Calculated properties

rev-vdW-DF2 predicts that solid Fe(C8H13SeSi)(C5H5) (C8H13SeSi has SMILES C[Si](C)(C)[Se]c1ccc[cH-]1) (molecular solid crystallizing in Pnma with 4 formula units in the primitive cell) (remark: this method missed its lab check on differences between like compounds; this functional's sublimation energies depend on the pseudopotentials) has a static sublimation energy (no vibrations) of 113.4 kJ/mol, a sublimation enthalpy at 298 K of 108.4 kJ/mol, an energy to separate the crystal into unrelaxed molecules of 115.7 kJ/mol and an energy change of a free molecule on relaxing from its shape in the crystal of -2.3 kJ/mol.
DFT-r2SCAN predicts that an O atom (bonded to 1 In, 1 Ga and 2 Zn at 1.90 to 2.42 Å) in a-InGaZnO (In:Ga:Zn = 2:1:2) (no defects, quench #7) (remark: such values missed their lab check; a learned potential made the glass) has a quadrupole coupling C_Q of ¹⁷O of -1.76 MHz and a field-gradient asymmetry η of 0.53.
G0W0@r2SCAN + r2SCAN relaxation energies gives interstitial Ta in rhombohedral perovskite lanthanum aluminate (remark: a lower state may be missing; the guest may have taken a host atom's site; spin-orbit coupling matters here, and is left out; less sure for a partly filled d or f shell; r2SCAN misplaces the host's 4f levels; an unsure finite-size correction; the host's gap may be too narrow; not converged with the cell's size; not checked against measurements) a transition level above valence band (+5/+4) of 3.61 eV.
r2SCAN+rVV10 gives a free-standing (101) film of 8 cation layers cut from polar orthorhombic (Pca21) HfO2 (polar axis c, with 3 HCl taken up on each face per 36 Å² cell) (remark: not checked against measurements) an energy of the crystal that it was cut from relative to the bulk monoclinic (P21/c) phase of 44.8 meV per cation.
rev-vdW-DF2 predicts that (CH3)3CNH2 adsorbed on Mo(110) with a precoverage of 10.7 CO nm⁻² (simulation cell of 1.12 nm² in the surface plane) has a longest C-C bond length within the adsorbate of 1.55 Å and a C-N bond length within the adsorbate of 1.46 Å.
PBE0-D3(BJ) on r2SCAN+rVV10 geometries gives the reaction Si-O + HBr → Si-Br + H-O of one molecule with one Si-O bond in hydrogen-free a-SiOC containing 9 at.% carbon (Si42C10O64 cell) (one site picked for a low-lying TS, d(Si–O) = 1.65 Å, ∠Si–O–Si = 92°, attacked Si bound to 3 O + 1 C, leaving O to 2 Si) (remark: the same calculation in r2SCAN+rVV10 missed its lab check on reaction energies; the glass is a bond-switching model) a reaction energy (from the free gas and the empty glass, negative if favourable) of -0.36 eV.
DFT-PBEsol gives Pt on Ag's site at the 1/2⟨110⟩ edge dislocation in silver (Fm-3m, #225) (b = 1/2⟨110⟩, line direction ⟨112⟩, slip plane (111), defect spacing of 9.9 Å along the line) (remark: the same calculation in r2SCAN missed its lab check) a binding energy to the dislocation (positive if they attract) of 0.04 eV.
rev-vdW-DF2//r2SCAN+rVV10 gives the reaction H(g) → H(surface) on Si0.5Ge0.5(100)-p(2×2) buckled dimers + 13.1 H/nm² (adsorbed on the bare surface) (lateral cell area of 1.23 nm²) (remark: r2SCAN+rVV10 missed its lab check on metals; a rebuilt layer, which a real surface needn't reach; one random arrangement of the alloy) a mean reaction energy (from zero up to this coverage) of -2.76 eV.